Calculated properties

We ran PBEsol on a (10-17)-oriented rhombohedral Ni2CoAc surface (R-3m, no. 166) and found that its E_vac − EF is 3.38 eV.